r²SCAN predicts that the (130) surface of LaSc4O6 (Cmcm) has a γ_surf of 1.03 J/m2. r²SCAN predicts that Zr₄HfMgN₆ (201) (C2/m, no. 12) has an E_vac − EF of 2.26 eV. r²SCAN gives Ni₂Sr₂GeP (Cmc2₁, no. 36) an atomic volume of 21.7 Å3/atom. r²SCAN gives FeGaAlSe4 (I-4) an atomic volume of 24.5 Å3/atom. r²SCAN gives Ir₅Ni₂Co (P4̄m2, no. 115) an atomic volume of 13.0 Å3/atom. r²SCAN predicts that TaTlF₈ (P1̄, no. 2) has a mass per unit volume of 4.95 g/cm^3, an E_compound − E_competing phases of 22 meV per atom and a cohesive energy Ec of 4.57 eV per atom. r²SCAN predicts that Pb₂Cu₆Sc₂Ba₃O₅ (Pmm2, no. 25) has a mass per unit volume of 7.25 g/cm^3, an E_compound − E_competing phases of 71 meV per atom, a cohesive energy Ec of 4.94 eV per atom and a D(EF) of 0.18 per eV per atom. r²SCAN predicts that CdMgBaTe₃ (Cmcm, no. 63) has an atomic volume of 32.9 Å3/atom. r2SCAN+rVV10 predicts that ordered Sn₀.₁₂₅Ge₀.₇₅Si₀.₁₂₅ (I4̄2m, no. 121) has an atomic volume of 23.5 Å3/atom. r2SCAN+U predicts that FeLiSiO₄ (R3, no. 146) has a magnetic moment per atom of 0.00 μ_B/atom. r²SCAN gives the (100) surface of AuAlTe2 (I-42d) a γ_surf of 0.23 J/m2. r2SCANh predicts that Na3LiMo6Se8 (P-1) has a calculated energy band gap of 1.84 eV. r²SCAN gives Ta₄TiN₅ (011̄8) (R3̄m, no. 166) a γ_surf of 2.48 J/m2. HSE06 gives Cu6PtO8 (C2/m) a calculated minimum vertical gap between the valence and conduction bands of 1.39 eV, a mass per unit volume of 6.35 g/cm^3 and an E_compound − E_competing phases of 105 meV per atom. HSE06 predicts that CuCaN (P4₂/mmc, no. 131) has a calculated energy band gap of 1.38 eV. r²SCAN predicts that W₂VB₄ (110) (Immm, no. 71) has a γ_surf of 2.43 J/m2.